DFT results

r²SCAN predicts that 121Sb Mössbauer spectroscopy of Mo2S2Sb (space group P2_1/m, #11) has a Sb Mössbauer isomer shift with respect to InSb of -0.01 mm/s, a quadrupole coupling eQV_zz at the Sb site of -14.86 mm/s, an electric field gradient Vzz at Sb of 33.9 ×10²¹ V/m² and an electric field gradient asymmetry η at the antimony nucleus of 0.32.
r2SCAN+rVV10 gives 121Sb Mössbauer spectroscopy of H8MnN4S4Sb2 (space group C2/c, #15) a Sb Mössbauer isomer shift with respect to InSb of -4.11 mm/s, a quadrupole coupling eQV_zz at the Sb site of 11.33 mm/s, an electric field gradient Vzz at Sb of -25.8 ×10²¹ V/m² and an electric field gradient asymmetry η at the antimony nucleus of 0.47.
r²SCAN predicts that 121Sb Mössbauer spectroscopy of O6RbSbU (space group Imma, #74) has a Sb Mössbauer isomer shift with respect to InSb of 8.40 mm/s, a quadrupole coupling eQV_zz at the Sb site of 2.37 mm/s, an electric field gradient Vzz at Sb of -5.40 ×10²¹ V/m² and an electric field gradient asymmetry η at the antimony nucleus of 0.12.
r2SCAN+rVV10 gives 121Sb Mössbauer spectroscopy of Rb3Sb2ScSe6 (space group C2/m, #12) a Sb Mössbauer isomer shift with respect to InSb of -8.22 mm/s, a quadrupole coupling eQV_zz at the Sb site of 0.41 mm/s, an electric field gradient Vzz at Sb of -0.94 ×10²¹ V/m² and an electric field gradient asymmetry η at the antimony nucleus of 0.04.
r2SCAN+rVV10 gives 121Sb Mössbauer spectroscopy of GaSbSr2Te5 (space group Cmc2_1, #36) a Sb Mössbauer isomer shift with respect to InSb of -6.56 mm/s, a quadrupole coupling eQV_zz at the Sb site of 2.81 mm/s, an electric field gradient Vzz at Sb of -6.40 ×10²¹ V/m² and an electric field gradient asymmetry η at the antimony nucleus of 0.17.
r²SCAN predicts that the 121Sb Mössbauer spectrum of TlBa2SbO6 (space group Fm-3m) has a Sb Mössbauer isomer shift with respect to InSb of 8.04 mm/s and a quadrupole coupling eQV_zz at the Sb site of 0.00 mm/s.
r2SCAN+rVV10 predicts that 121Sb Mössbauer spectroscopy of NaRb2Sb2Sc (space group Ibam, #72) has a Sb Mössbauer isomer shift with respect to InSb of 1.24 mm/s, a quadrupole coupling eQV_zz at the Sb site of -3.63 mm/s, an electric field gradient Vzz at Sb of 8.28 ×10²¹ V/m² and an electric field gradient asymmetry η at the antimony nucleus of 0.04.
r²SCAN predicts that 121Sb Mössbauer spectroscopy of MgPt6Sb (space group P4/mmm, #123) has a Sb Mössbauer isomer shift with respect to InSb of 0.81 mm/s, a quadrupole coupling eQV_zz at the Sb site of 0.16 mm/s, an electric field gradient Vzz at Sb of -0.36 ×10²¹ V/m² and an electric field gradient asymmetry η at the antimony nucleus of 0.00.
r²SCAN predicts that 121Sb Mössbauer spectroscopy of CeLi3Sb2 (space group P-3m1, #164) has a Sb Mössbauer isomer shift with respect to InSb of 1.50 mm/s, a quadrupole coupling eQV_zz at the Sb site of -0.72 mm/s, an electric field gradient Vzz at Sb of 1.64 ×10²¹ V/m² and an electric field gradient asymmetry η at the antimony nucleus of 0.02.
r²SCAN gives 121Sb Mössbauer spectroscopy of B2Rh5SbY2 (space group P4/mbm, #127) a Sb Mössbauer isomer shift with respect to InSb of 2.00 mm/s, a quadrupole coupling eQV_zz at the Sb site of -4.52 mm/s, an electric field gradient Vzz at Sb of 10.3 ×10²¹ V/m² and an electric field gradient asymmetry η at the antimony nucleus of 0.00.
r2SCAN+rVV10 gives 121Sb Mössbauer spectroscopy of S2SbTe3Y6 (space group C2/m, #12) a Sb Mössbauer isomer shift with respect to InSb of 1.71 mm/s, a quadrupole coupling eQV_zz at the Sb site of 0.28 mm/s, an electric field gradient Vzz at Sb of -0.64 ×10²¹ V/m² and an electric field gradient asymmetry η at the antimony nucleus of 0.41.
r²SCAN predicts that 121Sb Mössbauer spectroscopy of NiO6PtSb (space group P4_2nm, #102) has a Sb Mössbauer isomer shift with respect to InSb of 7.17 mm/s, a quadrupole coupling eQV_zz at the Sb site of -2.45 mm/s, an electric field gradient Vzz at Sb of 5.59 ×10²¹ V/m² and an electric field gradient asymmetry η at the antimony nucleus of 0.39.
r²SCAN predicts that the 121Sb Mössbauer spectrum of MnVSb2O8 (space group Cmmm) has a Sb Mössbauer isomer shift with respect to InSb of 7.69 mm/s, a quadrupole coupling eQV_zz at the Sb site of -3.67 mm/s, an electric field gradient Vzz at Sb of 8.37 ×10²¹ V/m² and an electric field gradient asymmetry η at the antimony nucleus of 0.34.
r2SCAN+rVV10 predicts that 121Sb Mössbauer spectroscopy of Cs3CuRb2Sb2 (space group R-3m, #166) has a Sb Mössbauer isomer shift with respect to InSb of 1.00 mm/s, a quadrupole coupling eQV_zz at the Sb site of 0.27 mm/s, an electric field gradient Vzz at Sb of -0.61 ×10²¹ V/m² and an electric field gradient asymmetry η at the antimony nucleus of 0.00.
r2SCAN+rVV10 predicts that the 121Sb Mössbauer spectrum of CaIn2Sb2 (space group R-3m) has a Sb Mössbauer isomer shift with respect to InSb of 0.85 mm/s, a quadrupole coupling eQV_zz at the Sb site of 3.85 mm/s, an electric field gradient Vzz at Sb of -8.78 ×10²¹ V/m² and an electric field gradient asymmetry η at the antimony nucleus of 0.00.
r²SCAN predicts that 121Sb Mössbauer spectroscopy of half-Heusler PdSbY has a Sb Mössbauer isomer shift with respect to InSb of 1.78 mm/s and a quadrupole coupling eQV_zz at the Sb site of 0.00 mm/s.
r²SCAN predicts that 121Sb Mössbauer spectroscopy of Au6Ga2Sb (space group C2/m, #12) has a Sb Mössbauer isomer shift with respect to InSb of -2.14 mm/s, a quadrupole coupling eQV_zz at the Sb site of 7.48 mm/s, an electric field gradient Vzz at Sb of -17.1 ×10²¹ V/m² and an electric field gradient asymmetry η at the antimony nucleus of 0.05.
r²SCAN predicts that the 121Sb Mössbauer spectrum of LaNiPdSnSb (space group P4/nmm) has a Sb Mössbauer isomer shift with respect to InSb of 2.17 mm/s, a quadrupole coupling eQV_zz at the Sb site of -1.98 mm/s, an electric field gradient Vzz at Sb of 4.53 ×10²¹ V/m² and an electric field gradient asymmetry η at the antimony nucleus of 0.00.
r²SCAN predicts that the 121Sb Mössbauer spectrum of LaPd4CuSb2 (space group R-3m) has a Sb Mössbauer isomer shift with respect to InSb of 1.77 mm/s, a quadrupole coupling eQV_zz at the Sb site of 1.23 mm/s, an electric field gradient Vzz at Sb of -2.80 ×10²¹ V/m² and an electric field gradient asymmetry η at the antimony nucleus of 0.00.
r²SCAN gives the 121Sb Mössbauer spectrum of Sb2O5 (space group C2/c) a Sb Mössbauer isomer shift with respect to InSb of 8.25 mm/s, a quadrupole coupling eQV_zz at the Sb site of 3.06 mm/s, an electric field gradient Vzz at Sb of -6.97 ×10²¹ V/m² and an electric field gradient asymmetry η at the antimony nucleus of 0.83.
r²SCAN gives 121Sb Mössbauer spectroscopy of double perovskite Ba2O6SbSc a Sb Mössbauer isomer shift with respect to InSb of 8.38 mm/s and a quadrupole coupling eQV_zz at the Sb site of 0.00 mm/s.
r²SCAN gives the 121Sb Mössbauer spectrum of Sc4BiSb2 (space group I-42d) a Sb Mössbauer isomer shift with respect to InSb of 1.60 mm/s, a quadrupole coupling eQV_zz at the Sb site of -1.78 mm/s, an electric field gradient Vzz at Sb of 4.05 ×10²¹ V/m² and an electric field gradient asymmetry η at the antimony nucleus of 0.53.
r²SCAN predicts that 121Sb Mössbauer spectroscopy of AsK2Li4Sb (space group Pmm2, #25) has a Sb Mössbauer isomer shift with respect to InSb of 1.76 mm/s, a quadrupole coupling eQV_zz at the Sb site of -4.09 mm/s, an electric field gradient Vzz at Sb of 9.33 ×10²¹ V/m² and an electric field gradient asymmetry η at the antimony nucleus of 0.88.
r²SCAN gives the 121Sb Mössbauer spectrum of BaSbO(BO3) (space group Pnma) a Sb Mössbauer isomer shift with respect to InSb of -3.03 mm/s, a quadrupole coupling eQV_zz at the Sb site of 21.44 mm/s, an electric field gradient Vzz at Sb of -48.9 ×10²¹ V/m² and an electric field gradient asymmetry η at the antimony nucleus of 0.35.